DFT results

Formula	Symmetry	System	Theory	Calculated smallest direct gap [eV]
SiCl4	#217	at 1 GPa	PBEsol+D3(BJ)	5.568